tetragonal MgInAlSe4 (magnesium indium aluminum selenide) in No. 82; r²SCAN+rVV10; shear modulus 17.6 GPa; E 45.3 GPa; Poisson's ratio σ 0.29; theoretical density 4.25 g/cm³; bulk modulus 35.8 GPa; universal anisotropy factor AU 1.5